Calculated properties

Li2ScHfN3 (space group R3m)
functional: r²SCANh
calculated band gap: 2.44 eV

Ba2Mo2O3(O2)F8 (space group P1)
functional: r²SCAN
calculated band gap: 2.69 eV

As2O5 (space group C2/c)
functional: HSE06
calculated band gap: 4.31 eV

RbNaTlGaF6 (space group F-43m)
functional: DD-r²SCANH with spin-orbit coupling
calculated band gap: 8.36 eV

PdO2 (space group C2/m)
functional: HSE06
calculated band gap: 2.26 eV

δ-Y2Si2O7 (space group Pnma)
functional: r²SCAN
calculated band gap: 5.95 eV

ScAl3O6 (space group R3)
functional: HSE06
calculated band gap: 7.15 eV

Na3LiF4 (space group Pm-3m)
functional: r²SCAN
calculated band gap: 7.65 eV

NaSi (space group C2/c)
functional: HSE06
calculated band gap: 1.63 eV

K7NaSn8O12 (space group R3)
functional: HSE06
calculated band gap: 1.89 eV

La6CrO12 (space group R-3)
functional: r²SCAN
calculated band gap: 1.15 eV

Hg3ZnF4 (space group R-3)
functional: HSE06
calculated band gap: 1.67 eV